When monoclinic Sc3InGa2N6 (scandium indium gallium nitride) [C2/c] is calculated with PBEsol, the ΔE relative to the C2 configuration is -7.276 meV per atom.

We ran LAK on monoclinic HfZrN2 (hafnium zirconium nitride) [C2/m] (ordered, space group R-3m) (remark: doubtful: it includes the strain energy of another functional's geometry) and found that its ΔE relative to the C2 configuration is -8.445 meV per atom.

We ran LDA on monoclinic Nb4AsP3 [Cc] (ordered Cc structure with 50% unlike-atom pairs) and found that its ΔE relative to the C2 configuration is -1.416 meV per atom.

We ran PET-OMat-S (machine-learned potential) on orthorhombic TaNbP2 (tantalum niobium phosphide) [Imm2] and found that its ΔE relative to the C2 configuration is 0.517 meV per atom.

When SnGeTe2 [C2/m] (C2/m order) is calculated with HSE06 (remark: doubtful: it includes the strain energy of another functional's geometry), the ΔE relative to the C2 configuration is 16.32 meV per atom.

We ran PET-MAD-S 1.6 (machine-learned potential) on monoclinic Ag2In2SeTe3 [Pm] (ordered Pm structure with 50% unlike-atom pairs) and found that its ΔE relative to the C2 configuration is 63.67 meV per atom.

We ran PBEsol on monoclinic Ag2Ga2SeS3 [Cm] (ordered P1 structure with 67% unlike-atom pairs) and found that its ΔE relative to the C2 configuration is 28.95 meV per atom.